Formula & Symmetry & Method & Calculated minimum direct band gap [eV] \\
\hline
Ca3MgBr8 & R-3m & r2SCAN+rVV10 & 4.54 \\